When platinum(II) sulfide [P42/mmc, No. 131] (temperature: 300) is calculated with r²SCAN, the largest eigenvalue of κ_lat (r2SCAN, phonon BTE, T = 300 K) is 75.86 W/(m·K), the isotropic average of the lattice thermal conductivity tensor at room temperature without isotopic disorder (phonon Boltzmann equation, r2SCAN meta-GGA) is 78.82 W/(m·K), the four-phonon contribution to the total scattering rate of heat-carrying phonons at room temperature (BTE, r2SCAN) is 9 % and the phonon MFP at 50% of cumulative κ_L at room temperature from the Boltzmann transport equation with r2SCAN is 186.1 nm.
We ran r²SCAN on CsBr2F [P2/m] and found that its crystal density is 3.82 g cm⁻³, its energy relative to competing phases is 25 meV/atom and its cohesion energy is 2.53 eV atom⁻¹.
When KTaB2O6 [Pmn21, No. 31] is calculated with r²SCAN (remark: without LO-TO splitting), the highest phonon wavenumber at q = 0 (without LO–TO splitting) is 1519 1/cm.
We ran r²SCAN+rVV10 on K2PdC2 [P-3m1, No. 164] and found that its magnetic moment per atom is 0.00 μ_B/atom.
When Rb2TlSbSe3 [P213, No. 198] is calculated with r²SCAN+rVV10, the calculated electronic band gap is 2.06 eV.
When BaAl2Si2O8 [R-3] (temperature: 300) is calculated with Boltzmann equation in r²SCAN, the κ_l,avg (300 K, phonon BTE, r2SCAN) is 6.26 W/(m·K), the lowest directional κ_L at room temperature (r2SCAN) is 2.78 W/(m·K), the lattice thermal conductivity anisotropy κ_max/κ_min at room temperature (r2SCAN) is 2.9, the r2SCAN average phonon linewidth-to-frequency ratio at room temperature is 1.4 % and the off-diagonal share of the lattice thermal conductivity at room temperature from r2SCAN Boltzmann transport is 6 %. In experiments on BaAl2Si2O8 (celsian, C2/c), the thermal conductivity is 3.25 W/(m K) (298 K).
We ran PET-MAD, harmonic (on a structure that the potential relaxed and DFT didn't) on CaTiTaH6 [I4mm] (element: H) and found that its lowest Γ-point optical phonon frequency from a machine-learned potential (negative if imaginary) is 149 1/cm, its highest Γ-point phonon frequency without LO-TO splitting (machine-learning potential) is 1393 1/cm, its minimum phonon frequency over cell-doubling q-points with a machine-learned interatomic potential (negative values denote imaginary frequencies) is 63 1/cm, its most negative phonon frequency (MLIP, 0 if no imaginary modes) is 0 1/cm, its MLIP maximum phonon frequency is 1393 1/cm and its average phonon frequency from a machine-learning interatomic potential is 850 1/cm.
When rhombohedral aluminum carbide [R-3m, No. 166] is calculated with r²SCAN+rVV10, averaged at 300 K, the mean hole effective mass m_h* is 1.85 m_0.
We ran r²SCAN on KAl2Ge [P4/nmm] and found that its transport spin polarization (negative if minority spins dominate) is 0.0 %, its lowest Drude plasma frequency in any crystal direction is 0.18 eV, its largest principal plasma frequency is 4.96 eV, its resistivity–MFP product is 25.3 10⁻¹⁶ Ω m², its (ρλ)_min (best transport axis) is 16.9 10⁻¹⁶ Ω m² and its rms Fermi velocity is 7.35 10⁵ m/s.
When CuIn3S5 [C222, No. 21] is calculated with HSE06+D3, the calculated lowest direct bandgap is 1.74 eV, the crystal density is 4.47 g cm⁻³ and the energy relative to competing phases is 115 meV/atom.
We ran r²SCAN on NaSn2P2 [R-3m] and found that its E_form is -0.29 eV atom⁻¹.
We ran r²SCAN on Nd3TaO7 [Cmc21] and found that its rigidity modulus is 73 GPa and its Young's modulus (Y) is 185 GPa.
When Rh3CdIn2 [P4/mmm, No. 123] is calculated with r²SCAN, the volume per atom is 16.4 Å³/atom.
We ran HSE06 on CsYS2 [P63/mmc, No. 194] and found that its calculated lowest direct bandgap is 3.83 eV.
We ran r²SCAN on LiMgVO4 [Cmcm] and found that its E_form is -2.73 eV atom⁻¹.
We ran HSE06 on Sn2O3 [Pmn21] and found that its calculated electronic band gap is 2.10 eV.